[HSE06] Magnéli phase V4O7 (remark: without scattering by spins): lattice contribution to the a-axis thermal conductivity at room temperature (HSE06 + BTE) = 11.59 W m-1 K-1, κ_L along b at room temperature (BTE, HSE06) = 11.67 W m-1 K-1, lattice part of the thermal conductivity parallel to c at room temperature (Boltzmann transport theory, HSE06 hybrid DFT) = 12.22 W m-1 K-1, mean lattice contribution to the thermal conductivity at room temperature with all elements monoisotopic (Boltzmann equation, HSE06) = 12.06 W m-1 K-1, lattice thermal conductivity (LTC) along the highest-LTC direction, HSE06-BTE, 300 K = 13.85 W m-1 K-1
[r2SCAN] La-In compound LaIn4 [#65], spin-orbit: if heavy: electrical resistivity of a square nanowire 8 nm wide at room temperature (r2SCAN, with any SOC correction) = 46.5 μΩ-cm
[r²SCAN+rVV10] titanium aluminum germanide Ti2AlGe3 [#38]: elastic shear modulus = 91 GPa, Young's modulus E = 219 GPa
[Boltzmann equation in r²SCAN] silver zinc aluminum telluride AgZn2AlTe4 [#121]: proportion of κ_L due to wave-like phonon tunnelling at room temperature (Boltzmann equation, r2SCAN) = 1.84 %, lattice thermal conductivity anisotropy ratio κ_max/κ_min at room temperature (BTE, r2SCAN) = 1.12, lowest directional κ_L at room temperature (r2SCAN, phonon BTE) = 4.17 W m-1 K-1, mean phonon Γ/ω (r2SCAN, 300 K) = 1.3 %, r2SCAN direction-averaged lattice thermal conductivity κ_L at room temperature = 4.5 W m-1 K-1
[G0W0@r²SCAN] TaCo3Ga2 [P-3m1]: excited-electron lifetime at 2 eV from one-shot GW = 10.5 fs, G0W0 electron inelastic mean free path at 2 eV = 2.8 nm, G0W0 electron inelastic mean free path at 5 eV = 1.4 nm, G0W0 quasiparticle lifetime of holes 2 eV below the Fermi level = 6.2 fs, G0W0 hole inelastic mean free path at 2 eV = 1.0 nm
[r2SCAN] copper neptunium selenide CuNpSe2 [#14]: total magnetic moment per atom = 1.00 Bohr magnetons per atom
[r2SCAN] C14 ScFe2, (10-11) face: surface energy σ = 2.08 J/m2
[r²SCAN, from the Fermi surface] Ru-Ir compound RuIr3 [#139]: average plasma frequency = 9.85 eV
[Boltzmann equation in r²SCAN, with K's mass set to 137.3] K2MnCr2S6 [C2/m], temperature: 300, mass of: K, mass: 137.3: mean relative phonon linewidth at room temperature (BTE, r2SCAN, one element's mass changed) = 1.22 %, off-diagonal share of the phonon thermal conductivity at room temperature from r2SCAN Boltzmann transport with one atomic species assigned a different mass = 5.36 %, four-phonon contribution to the total scattering rate of heat-carrying phonons at room temperature with one element's mass modified (BTE, r2SCAN) = 8.9 %, phonon mean free path at 50% cumulative lattice thermal conductivity at room temperature (BTE, r2SCAN, one element's mass changed) = 13.6 nm
[DD-RSH-CAM with spin-orbit coupling] scheelite ThGeO4: calculated bandgap = 7.42 eV
[r2SCAN] In3CrF6 [R-3], (01-12) surface: ionization potential = 4.90 eV
[r2SCAN] gold indium sulfide AuInS2 [#194]: cell volume per atom = 23.8 Å³/atom